First-principles data

rhombohedral Bi2Te3 (space group R-3m), Mn substituting for Bi, 1 in 14 by r2SCAN+rVV10 => computed max. energy gap near EF 0.847 eV, computed HOMO-LUMO energy gap ΔEHL 0.000 eV [experimental value: undoped Bi2Te3 (R-3m): band gap = 0.14 eV (298 K, indirect)]
cubic spinel zinc gallate, zinc-site titanium (Ti(Zn)), substitution level 1/4 by DD-PBE0 (remark: doubtful: the moment doesn't fit the electron count, so bands are partly filled on this k-mesh) => computed max. energy gap near EF 3.868 eV, computed HOMO-LUMO energy gap ΔEHL 0.000 eV, net magnetic moment of the simulation cell (spin only) 1.75 μ_B, largest atomic spin magnetic moment 1.287 μ_B